According to r²SCAN, a Sr dopant on a K site (Sr(K)) (10-fold site) in rhombohedral CdK4As2 [R-3m] (1/16 substitution) has a substitution energy E_sub of -0.28 eV.
At the r²SCAN+D3(BJ) level, a Hg dopant on a Ga site (Hg(Ga)) in orthorhombic AlGa2N3 [Imm2] (1/10 substitution) shows a total magnetic moment per cell of 1 Bohr magnetons and a largest atomic spin magnetic moment of 0.188 Bohr magnetons.
At the GGA-PBEsol level, D022 Al3Ti shows a volume of 15.5 Å^3/atom.
At the DFT-LDA level, a neutral missing Sc atom (V(Sc)) (site 1 of 2) in rhombohedral In2Sc3N5 [R-3m] (30 atoms/cell) (remark: doubtful: the moment doesn't fit the electron count, so bands are partly filled on this k-mesh) shows a total magnetic moment per cell of 2.074 Bohr magnetons and a largest atomic spin magnetic moment of 0.305 Bohr magnetons.